DFT results

crystal	symmetry	system	method	remark	result
cobalt (Co)	P6₃/mmc, no. 194	in shear on (11-20) along [0001], other stresses relaxed	GGA-PBEsol	past the first instability in PBEsol	total magnetic moment per 2-atom cell at 12.2% shear strain 3.17 μ_B; total magnetic moment per 2-atom cell at 14% shear strain 3.18 μ_B; total magnetic moment per 2-atom cell at 15.5% shear strain 3.19 μ_B; total magnetic moment per 2-atom cell at 17.5% shear strain 3.2 μ_B; total magnetic moment per 2-atom cell at 21% shear strain 3.23 μ_B
copper (Cu)	Fm3̄m, no. 225	ordered alloy with Mn substituting for 1 of 16 Cu atoms, neutral Cu15Mn cell of symmetry Im-3m, in tension along [110], other stresses relaxed	r²SCAN	-	μ_tot (per 16-atom cell, 0% tensile strain) 4.34 μ_B; μ_tot (per 16-atom cell, 1% tensile strain) 4.34 μ_B; μ_tot (per 16-atom cell, 2.5% tensile strain) 4.34 μ_B; μ_tot (per 16-atom cell, 5% tensile strain) 4.35 μ_B; μ_tot (per 16-atom cell, 6.2% tensile strain) 4.35 μ_B; μ_tot (per 16-atom cell, 6.9% tensile strain) 4.35 μ_B
aluminum nitride (AlN)	P6₃mc, no. 186	ordered alloy with Te substituting for 1 of 8 N atoms, wurtzite structure, neutral Al8N7Te cell of symmetry P3m1, in tension along [0001], other stresses relaxed	r²SCAN	the structure may change to another form before the highest stress	μ_tot (per 16-atom cell, 9.4% tensile strain) 1 μ_B; μ_tot (per 16-atom cell, 10% tensile strain) 1 μ_B; μ_tot (per 16-atom cell, 12.5% tensile strain) 1 μ_B; μ_tot (per 16-atom cell, 15% tensile strain) 1 μ_B; μ_tot (per 16-atom cell, 17.5% tensile strain) 1 μ_B; μ_tot (per 16-atom cell, 19% tensile strain) 1 μ_B